Crystal & Symmetry & System & Method & Remark & Result \\
\hline
reaction MoCp(CO)2(NO)* → MoCp(CO)2* + NO* on Mo(321) & - & - & r²SCAN+rVV10//rev-vdW-DF2 & the same calculation in rev-vdW-DF2 missed its lab check; it probably has a faster way to split; only an estimate, as no saddle converged & reaction barrier measured from the adsorbed reactant 0.64 eV; energy of the activated complex relative to the reactant in the gas phase -6.43 eV \\
the reaction Ta(NH)I4* → TaI4* + NH* on N-terminated ε-TaN(10-11) & - & - & RPBE//rev-vdW-DF2 & - & reaction barrier measured from the adsorbed reactant 1.05 eV \\
hydroxyl-terminated anatase TiO2(001) (4.7 μ1-OH nm⁻²) after HF adsorption at 4.7 nm⁻² & - & 1.28 nm² supercell & RPBE//r²SCAN+rVV10 & a rebuilt layer, which a real surface needn't reach & vacuum potential energy step change from the unmodified surface, relative to the deep-slab potential -0.35 eV \\
low-density amorphous structure of InGaZnO4 at 5.53 grams per cubic centimetre & - & O atom (bonded to 1 In, 1 Ga and 1 Zn; 2.92 Å from the defect) at an O vacancy holding one H (charge +1; as H on metal; the missing O was bonded to 1 In, 2 Ga and 1 Zn; nearest metals Ga at 1.7 Å, In at 2.5 Å, Ga at 2.6 Å, Zn at 2.7 Å and Ga at 3.4 Å) & HSE06 on r²SCAN geometries & such values missed their lab check; a learned potential made the glass; the sign means little, as η is near 1 & ¹⁷O quadrupole coupling C_Q (eQV_zz/h) 4.54 MHz \\
zinc blende aluminium phosphide & F-43m, no. 216 & interstitial Ta, at the chemical-potential limit giving the lowest formation energy, Δμ(Ta) = -0.79 eV (elemental reference) & r²SCAN with HSE06 band edges & a lower state may be missing; an unsure finite-size correction; not checked against measurements & formation energy (charge +5, Fermi level at VBM) 2.13 eV; formation energy (charge +3, Fermi level at VBM) 1.67 eV \\
zinc blende silicon carbide & - & Mn substitutional on Si & HSE06 hybrid DFT & less sure for a partly filled d or f shell; this method missed its lab check & (+/0) donor level above the valence band 1.15 eV; (+/0) donor level below the conduction band 1.08 eV; (0/-) acceptor level above the valence band 1.63 eV; (0/-) acceptor level below the conduction band 0.60 eV \\
interstitial hydrogen in amorphous In2O3 & - & mean over 6 sites with 2 In around the hydroxyl's O, Fermi level at the conduction band minimum, against ½H2 & HSE06 hybrid DFT & a learned potential made the glass; not checked against measurements & formation energy at charge +1 -1.45 eV \\
WBr2(ads) → WBr(ads) + Br(ads) on the W(110) surface & - & - & rev-vdW-DF2 & this method missed its lab check & reaction barrier measured from the adsorbed reactant 0.46 eV \\
regular Si–O bond near the interface between amorphous SiO2 and amorphous HfO2 on top of it & - & 1.3 Å into the amorphous SiO2 from interface 1, total charge 0, reaction: Si-O + a free H atom → Si• + H-O & RPBE + transition-state theory with a kT/h prefactor & one path at one site in one model; the bonds that change differ from those named; the path may cross electronic states; an end point may not be fully relaxed; more than one step, with one saddle converged; not checked against measurements & log10(k_forward [s⁻¹]), ZPE included, at 125 °C -8.9; log10(k_forward [s⁻¹]), ZPE included, at 400 °C 0.3 \\
bare Ru(0001) & - & reaction [C2H3O2]* + Ru(EtCp)(NC4H4) → EtCp* + [C2H3O2]Ru(NC4H4)* (Ru(EtCp)(NC4H4) = (ethylcyclopentadienyl)(pyrrolyl)ruthenium) at a full inhibitor layer of acetic acid (bound by AcOH → C2H3O2* + ½ H2; 7.6 per nm²), 1.57 nm² cell & r²SCAN+rVV10 & not checked against measurements; from a constrained structure, not a true saddle & TS energy relative to separated reactants 7.24 eV; reaction barrier from the adsorbed state 7.78 eV \\
WAl5 & P6322, no. 182 & (0001) slab, outer planes as cut: Al2W/Al3/Al2W/Al3 at depths of 0.0/2.2/4.4/6.6 Å & rev-vdW-DF2 & not checked against measurements & surface energy per unit area (at mid-range chemical potentials) 2.13 J/m2; surface energy per unit area (Al-poor limit) 2.05 J/m2; surface energy per unit area (Al-rich limit) 2.20 J/m2 \\
amorphous indium gallium zinc oxide with an atomic ratio of In:Ga:Zn = 1:1:2 & - & O atom (bonded to 2 In, 1 Ga and 1 Zn; 3.76 Å from the defect) at interstitial H (charge -1; as H on metal; nearest metals Zn at 1.8 Å, In at 1.9 Å, Zn at 2.9 Å, Ga at 3.0 Å and Zn at 3.2 Å) & LAK on r²SCAN geometries & such values missed their lab check; a learned potential made the glass; usually not the lowest form at this charge & ¹⁷O quadrupole coupling C_Q (eQV_zz/h) 2.76 MHz \\
amorphous indium gallium zinc oxide with an atomic ratio of In:Ga:Zn = 2:1:2 & - & O atom (bonded to 1 In, 1 Ga and 1 Zn; 3.26 Å from the defect) at interstitial H (charge -1; as a hydroxyl; nearest metals In at 2.6 Å, Zn at 2.7 Å, In at 2.7 Å, In at 2.7 Å and In at 2.8 Å) & LAK on r²SCAN geometries & such values missed their lab check; a learned potential made the glass; it may ionize in a larger cell; metals trap two of the electrons, and in HSE06 such forms are almost never as stable as charge +1; includes a lasting rearrangement of the glass & ¹⁷O quadrupole coupling C_Q (eQV_zz/h) -3.10 MHz \\
Na2PdH2 & I4/mmm, no. 139 & relaxed using the r2SCAN functional & r2SCAN meta-GGA & - & ⟨vF⟩ 5.06 ×10⁵ m/s \\
V2Al5Ge5 & Cmcm, no. 63 & r2SCAN-optimized geometry with lattice parameters a < c < b & r²SCAN + Boltzmann transport with a constant mean free path & this method missed its lab check; the mean Hall coefficient's sign depends on the scattering that is assumed; the bands' parts of the mean Hall coefficient nearly cancel, so unequal scattering could change even its sign & ordinary low-field Hall coefficient RH for B ∥ a at 295 K (negative for electrons) 0.820 ×10⁻¹⁰ m³/C; ordinary low-field Hall coefficient RH for B ∥ b at 295 K (negative for electrons) -4.80 ×10⁻¹⁰ m³/C; weak-field ordinary Hall constant at 295 K for a c-axis field (positive if hole-like) 1.80 ×10⁻¹⁰ m³/C; ordinary ⟨RH⟩ (295 K, B → 0, orientation average) -0.729 ×10⁻¹⁰ m³/C \\
gas-phase reaction SnCl3(hfac) → SnCl3 + hfac & - & hfac: hexafluoroacetylacetonato & a collision-limit estimate on CCSD(T)//PBE0-D3(BJ) & not checked against measurements & upper limit of log10 k∞ (k∞ in s⁻¹) at 200 °C -12.2; upper limit of log10 k∞ (k∞ in s⁻¹) at 300 °C -6.4; upper limit of log10 k∞ (k∞ in s⁻¹) at 400 °C -2.3 \\